* unsupported 8-cation-layer (110) slab cleaved from ferroelectric o-HfO₂ (Pca21), polar axis ∥ c, 1 O_ads (peroxide)/36 Å² on each face: r2SCAN+rVV10 (remark: not checked against measurements) mean bond length of O bound to 3 cations (at the surface) 2.09 Å, mean Bader charge of O bound to 3 cations (at the surface) -1.30 e, mean bond length of peroxide O bound to 1 cation (at the surface) 2.07 Å, mean Bader charge of peroxide O bound to 1 cation (at the surface) -0.63 e, mean bond length of peroxide O bound to 2 cations (at the surface) 2.22 Å, mean Bader charge of peroxide O bound to 2 cations (at the surface) -0.75 e